{"compound": "VCr2Sr5O10", "space_group": "I4mm", "method": "PBE+U", "maximum site-projected spin moment [μ_B]": 2.820}
{"compound": "wurtzite ZnS", "space_group": "P63mc", "method": "GW (G0W0 from PBE)", "theoretical bandgap [eV]": 3.16, "experimental value": "band gap 3.91 eV (2H, 2 K, gap at Gamma)"}
{"compound": "zinc-blende aluminum phosphide", "method": "DFT (PBE)", "harmonic average of the effective mass of holes over crystal directions [mₑ]": 0.352}
{"compound": "Sc2Sb2Te3", "space_group": "R-3m", "method": "PBE+D3(BJ)", "theoretical bandgap [eV]": 0.00}
{"compound": "alpha-alumina", "space_group": "R-3c", "method": "DFT (PBE)", "electron effective mass m* [mₑ]": 0.37}
{"compound": "Cd2BaCTe", "space_group": "P3m1", "method": "DFT (PBE)", "formation energy per atom [eV atom⁻¹]": 0.03}
{"compound": "Ag3Co3Fe2", "space_group": "P4mm", "system": "under uniaxial strain of -0.75% in the [001] direction", "method": "DFT (LDA)", "density of states within about 0.2 eV of the Fermi energy [states/eV per atom]": 0.790, "maximum site-projected spin moment [μ_B]": 2.739, "ΔE vs. the undeformed cell [meV per atom]": 0.190, "longitudinal stress in uniaxial tension (+) or compression (−) [GPa]": -0.579}
{"compound": "SnNiCo2", "space_group": "Fm-3m", "method": "DFT (PBEsol)", "formation energy per atom [eV atom⁻¹]": 0.02}
{"compound": "WMoSe4", "system": "sheet, -0.75% uniaxial strain in its plane, at right angles to a shortest lattice vector", "method": "PET-MAD-S 1.6 (machine-learned potential)", "remark": "without LO-TO splitting", "ω_max(Γ) [cm-1]": 340}
{"compound": "elpasolite dipotassium sodium hexafluoroaluminate", "system": "(111) plane strained biaxially by -2%", "method": "DFT (r2SCAN)", "electron effective mass m* [mₑ]": 0.53}
{"compound": "In2Al2PBi3", "space_group": "Pmm2", "system": "(010) plane strained biaxially by +1.2%", "method": "MACE-MPA-0 (machine-learned potential)", "volume per atom [Å3/atom]": 32.7}
{"compound": "RhCuAs", "space_group": "P-62m", "method": "WC", "remark": "doubtful: it includes the strain energy of another functional's geometry", "formation energy per atom [eV atom⁻¹]": -0.16}